Task: estimate the r²SCAN with HSE06 band edges result for interstitial Se in CdBe2Se3 (Fdd2) (in the growth that favours it most).
Answer: formation energy with Fermi level at valence band top (charge +2) 1.42 eV, formation energy with Fermi level at valence band top (charge +1) 1.72 eV, formation energy with Fermi level at valence band top (charge 0) 2.30 eV and formation energy with Fermi level at valence band top (charge -2) 7.22 eV

Task: estimate the r²SCAN with HSE06 band edges result for Si on Ge's site in alpha-quartz GeO2 (P3121) (in the growth that favours it most).
Answer: formation energy with Fermi level at valence band top (charge 0) -0.03 eV

Q: What does r²SCAN+rVV10 with HSE06 band edges give for an In-for-Cd substitution in ordered Mg0.25Cd0.5Zn0.25Se (I-4) (Wyckoff position 2b at (0, 0, 0.5), most favourable chemical potential limit for the defect)?
A: The formation energy with Fermi level at valence band top (charge +1) is -1.38 eV, the formation energy with Fermi level at valence band top (charge 0) is 0.82 eV and the formation energy with Fermi level at valence band top (charge -1) is 3.65 eV.

Q: What does r²SCAN with HSE06 band edges give for Zn on Be's site in BeZnSi2P4 (I-4) (in the growth that favours it most)?
A: The formation energy with Fermi level at valence band top (charge 0) is 0.02 eV.

Task: estimate the r²SCAN with HSE06 band edges result for a Li-for-Sr substitution in tetragonal strontium titanium trioxide (growth conditions most conducive to defect formation) (remark: By its imaginary polar vibration the perfect crystal would distort at 0 K, and these numbers are for the undistorted form).
Answer: formation energy with Fermi level at valence band top (charge +1) 1.75 eV and formation energy with Fermi level at valence band top (charge -1) 2.79 eV

Task: estimate the r²SCAN+rVV10 with HSE06 band edges result for a Mg vacancy defect in ordered Mg0.5Cd0.5Te (P-4m2) (growth conditions most conducive to defect formation) (remark: further charges may be stable).
Answer: formation energy with Fermi level at valence band top (charge +3) 1.61 eV, formation energy with Fermi level at valence band top (charge +2) 1.50 eV, formation energy with Fermi level at valence band top (charge 0) 2.24 eV, formation energy with Fermi level at valence band top (charge -1) 2.58 eV and formation energy with Fermi level at valence band top (charge -2) 3.75 eV

Task: estimate the r²SCAN with HSE06 band edges result for F on O's site in Hf3GeO8 (I-42m) (site 8i at 0.2 0.2 0.16, in the growth that favours it most) (remark: further charges may be stable).
Answer: formation energy with Fermi level at valence band top (charge +1) -2.89 eV

Q: What does r²SCAN with HSE06 band edges give for a Zr vacancy defect in Ca3HfZr2N6 (C2/m) (growth conditions most conducive to defect formation) (remark: further charges may be stable)?
A: The formation energy with Fermi level at valence band top (charge +2) is 4.89 eV, the formation energy with Fermi level at valence band top (charge 0) is 7.27 eV, the formation energy with Fermi level at valence band top (charge -2) is 9.02 eV, the formation energy with Fermi level at valence band top (charge -3) is 9.16 eV and the formation energy with Fermi level at valence band top (charge -4) is 10.02 eV.

Q: What does r²SCAN with HSE06 band edges give for an As vacancy defect in SrZn2(AsO4)2 (P21/c) (Wyckoff position 4e (0.45, 0.7, 0.06), at the chemical potential limit most favorable to the defect)?
A: The formation energy with Fermi level at valence band top (charge -3) is 16.30 eV, the formation energy with Fermi level at valence band top (charge -4) is 21.43 eV and the formation energy with Fermi level at valence band top (charge -5) is 25.94 eV.

Q: What does r²SCAN+rVV10 with HSE06 band edges give for F on S's site in KCuS (Pnma) (in the growth that favours it most)?
A: The formation energy with Fermi level at valence band top (charge +1) is 1.39 eV, the formation energy with Fermi level at valence band top (charge 0) is 2.95 eV and the formation energy with Fermi level at valence band top (charge -1) is 4.76 eV.

Q: What does r²SCAN with HSE06 band edges give for Ga vacancy in Ba4Ga2O7 (P21/c) (site 4e at 0.07 0.07 0.2, in the growth that favours it most)?
A: The formation energy with Fermi level at valence band top (charge -3) is 8.73 eV.

Task: estimate the r²SCAN+rVV10 with HSE06 band edges result for Ni on Mg's site in LaMg3Bi3 (R-3) (in the growth that favours it most).
Answer: formation energy with Fermi level at valence band top (charge +3) 2.58 eV, formation energy with Fermi level at valence band top (charge +1) 1.83 eV, formation energy with Fermi level at valence band top (charge 0) 1.72 eV, formation energy with Fermi level at valence band top (charge -1) 2.07 eV and formation energy with Fermi level at valence band top (charge -2) 3.00 eV